Simulation summary

interstitial C near the a-Al₂O₃/a-InGaZn₄O₇ interface, 1.3 Å into the amorphous Al2O3 from interface 2, bonded to 2 O + 1 Zn at charge +2, bonded to 1 Al + 1 In + 2 O at charge 0 / HSE (remark: one site in one model; one charge is only metastable; includes a wider rearrangement of the stack; not converged with the cell's size; its depth differs with its charge; this method missed its lab check) / thermodynamic charge-state transition energy (+2/+1) measured from the valence band top of amorphous InGaZn₄O₇: 3.16 eV / (+2/+1) charge transition level below the CBM of amorphous InGaZn₄O₇: -0.69 eV / thermodynamic charge-state transition energy (+2/+1) measured from the valence band top of amorphous Al₂O₃: 3.19 eV / (+2/+1) charge transition level below the CBM of amorphous Al₂O₃: 2.25 eV / thermodynamic charge-state transition energy (+2/0) measured from the valence band top of amorphous InGaZn₄O₇: 2.83 eV / (+2/0) charge transition level below the CBM of amorphous InGaZn₄O₇: -0.36 eV
nitrogen on the oxygen site near the interface of a-HfO₂ on a-InGaZn₄O₇, site in the amorphous HfO₂ film, 1.7 Å off interface 2, CN = 3 (Hf) / TASK (remark: one site in one model; one charge is only metastable; includes a wider rearrangement of the stack; not converged with the cell's size; the same calculation in HSE06 missed its lab check) / thermodynamic charge-state transition energy (+4/+3) measured from the valence band top of amorphous InGaZn₄O₇: 2.48 eV